DFT results

At the HSE06 level, Zr4CrCN4 (Imm2) shows a net magnetization of 0.25 μB per atom.

At the optB88-vdW level, RuIrCo (P3m1) (at 8 gigapascals) shows a net magnetization of 0.43 μB per atom.

At the v2-sregTM level, Y2CrPt3Si4 (P-4m2) shows a net magnetization of 0.25 μB per atom.

According to PBEsol, Ti2Co3Ni2Al3 (P4mm) (uniaxial strain ε = +4.5% along [100]) has a net magnetization of 0.02 μB per atom.

At the r2SCAN level, FeNi8Ag2 (C2/m) shows a net magnetization of 0.74 μB per atom.

At the r2SCAN level, MnCu14Sn (P4/mmm) shows a net magnetization of 0.28 μB per atom.

According to WC, L12 CrPt3 (+1.5% (110) biaxial strain) has a net magnetization of 0.68 μB per atom. In the lab, unstrained CrPt3 (Cu3Au type, Pm-3m) shows a saturation moment per atom of 0.545 μB (0 K, ordered state).

According to PBEsol+U, Fe2P2O7 (P21/c) has a net magnetization of 0.73 μB per atom.

At the r2SCAN level, FePt2Ni (P4/mmm) (strained +6.75% in shear between [110] and [001]) shows a net magnetization of 1.28 μB per atom.

According to PBEsol, Ru4CoNi3 (Imm2) (at 20 gigapascals) has a net magnetization of 0.12 μB per atom.

According to PBEsol, MgMnTeO6 (P312) (remark: not the ground state) has a net magnetization of 0.33 μB per atom.

According to LDA, CeSF (P4/nmm) has a net magnetization of 0.29 μB per atom.

At the TASK level, RbLiIrCl6 (P312) shows a net magnetization of 0.11 μB per atom.

According to HSE06, ZrMn6GaPb5 (P-6m2) (remark: not the ground state) has a net magnetization of 1.80 μB per atom.

At the r2SCAN level, MnFe5Cd4 (P4/mmm) (at the lattice parameters of MnFe5Ga4) shows a net magnetization of 1.24 μB per atom.

According to HSE06, DyPtPb (F-43m) (remark: not the ground state) has a net magnetization of 1.84 μB per atom.